Simulation summary

Within PET-MAD, Sc₂AsS (space group R3̄m, No. 166) (temperature: 1800) is found to have a max(αa, αb, αc) − min(αa, αb, αc) for 300–1800 K (MD, universal ML potential) of 0.6 ppm/°C.